First-principles data

compound, space group, system, theory, remark, result, experimental value
Ba3SrSn4O8, P1, -, DFT-PBEsol, -, me* 0.67 m_0, -
Ge, P-3m1, "neutral H interstitial, under -2% of biaxial strain in the (0001) plane, 36-atom cell, from the pure elements", DFT (LDA), doubtful, formation energy 1.18 eV, -
Y3TlZnP4, P-43m, -, HSE06@PBE, -, computed energy gap 1.46 eV, -
ordered Pt₃Si₁.₅Ge₀.₅, C2/m, -, DFT-PBE, -, average volume per atom 15.7 Å3/atom, -
ordered Hf₀.₆Zr₀.₄N (010), Immm, 9.0 Å film, DFT-r2SCAN, -, electronic DOS in a window of about ±0.2 eV centered on the Fermi energy 0.434 states/eV per atom, -
B2 CoFe, -, -, vdW-DF, -, net magnetic moment μ 2.27 μ_B/atom, saturation moment per atom 2.4 μB (nearly complete atomic order)
ordered Zn₀.₅Cd₀.₅S, P4̄m2, -, Stillinger-Weber (force field), -, average volume per atom 22.2 Å3/atom, -
In₆As₅Sb, Pm, "Si substitutional on As (site 4 of 5), 1 in 10", DFT-r2SCAN, -, substitution energy 1.66 eV, -